DFT results

formula & space group & case & theory & remark & result \\
\hline
YSi & Cmcm & - & RPBE + defect scattering theory & not checked against measurements; this defect holds the excess only below a site fraction of about 3e-10 at 400 °C & residual resistivity per at.% of excess Si (dilute limit, with Y vacancy as the compensating defect) 109 μΩ cm \\
CHF3 adsorbed on amorphous InGaZnO4 with 6.9 OH per nm² & - & coverage 0.86 per nm², intact & r²SCAN+rVV10 & one small patch, and a learned potential made the glass; the surface is metastable, as it has a lower form & net Bader charge on the adsorbate -0.03 e; vacuum level shift on adsorption -0.07 eV \\
PF$_3$ on CO-precovered Ru(0001) (5.9 CO/nm²) & - & surface cell area 1.02 nm² & rev-vdW-DF2 & this method missed its lab check on clean surfaces & adsorption energy (negative if bound) -1.74 eV; change in adsorption energy from the clean surface (positive if weaker) 0.07 eV \\
Ta/RhAl(110) (thin melt-quenched Ta on a substrate of CsCl type) & - & overlayer of 26 atoms/nm², configurational average (n = 2), 100 Å² surface supercell & r2SCAN meta-GGA & not checked against measurements; a learned potential made the layer; so thin a layer can crystallize, which makes the result depend on the cell; the samples are probably one ordered structure; a wider cell would probably scatter more & fraction of reflected electrons that keep their in-plane wavevector 0.70; fraction of electrons reflected into another band 0.18 \\